We ran optB88-vdW//rev-vdW-DF2 on the reaction Ru(CH3)Cp(CO)2* → RuCp(CO)2* + CH3* on Ru(0001) (remark: the same calculation in rev-vdW-DF2 missed its lab check; it probably has a faster way to split) and found that its activation energy from the adsorbed reactant is 0.44 eV and its transition-state energy relative to the gas-phase reactant is -2.20 eV.
We ran optB88-vdW//rev-vdW-DF2 on the reaction IrCp(CO)2* → Ir(CO)2* + (Cp)* on Ir(211) (remark: the same calculation in rev-vdW-DF2 missed its lab check; a pose with a barely broken bond is lower; the barrier may be too low, as DFT didn't follow the whole path; it probably has a faster way to split; an earlier saddle may be higher; the top lies below the separated reactants or products) and found that its activation energy from the adsorbed reactant is -0.04 eV.